DFT results

crystal & space group & system & functional & remark & result \\
\hline
Rb2Zn3GeAs4 & C222 & +2% biaxial strain in the (001) plane & PBE+D3 & doubtful & DOS within ~0.2 eV of EF 0.113 states/eV per atom \\
Na4Rh2HgSi & R3m & - & LDA & - & DOS within ~0.2 eV of EF 0.412 states/eV per atom \\
LuRu3C & Pm-3m & -2.4% biaxial strain in the (110) plane & PBEsol & - & DOS within ~0.2 eV of EF 0.714 states/eV per atom; strain energy Es 25.49 meV per atom; direction-averaged in-plane stress σip (positive for tension) -12.67 GPa \\
Ge1 Ni1 Pd1 & P4/nmm & keeping the IrPdGe lattice & LDA & - & DOS within ~0.2 eV of EF 0.232 states/eV per atom \\